We ran HSE06 on r2SCAN+rVV10 geometries on 4L-MoS2 (AbA/CaC/AcA/CaC) (site order: bottom to top, uppercase = anion) (remark: not checked against measurements) and found that its layer 1 character of the conduction-band minimum (bottom layer = 1) is 0.00 %, its layer 2 character of the conduction-band minimum (bottom layer = 1) is 50 %, its layer 3 character of the conduction-band minimum (bottom layer = 1) is 50 % and its layer 4 character of the conduction-band minimum (bottom layer = 1) is 0.00 %.